Computed values

When the reaction Ti(NH2)Cl* → TiCl* + NH2* on N/Ti-terminated TiN(100) is calculated with optB88-vdW//rev-vdW-DF2 (remark: this method puts whole depositions too far uphill), the Δ_rE for separately adsorbed species is 1.91 eV. We ran RPBE//rev-vdW-DF2 on the reaction CH2NH* → CHNH* + H* on Ni-terminated δ-Ni2Si(100) (axes b < a < c) (remark: not checked against measurements) and found that its Δ_rE for separately adsorbed species is 0.04 eV.